crystal; space group; case; functional; result
SrCuBi; P-6m2, No. 187; (11-20) facet, 4.5-Å-thick slab; HSE06 hybrid DFT; E_vac − E_VBM 3.32 eV
YZr2Ga; Cmcm, No. 63; -; r²SCAN+SOC; cell volume per atom 23.7 Å³/atom
Fe2Rh2Pt5; Fmmm, No. 69; (001) facet, 11.5-Å-thick slab; BEEF-vdW; magnetization M 1.01 μB/atom
Cs2NaAlF6; Fm-3m; -; HSE06 hybrid DFT; "calculated largest Eg near the Fermi energy 9.199 eV; calculated gap between the highest occupied and lowest unoccupied levels 9.199 eV"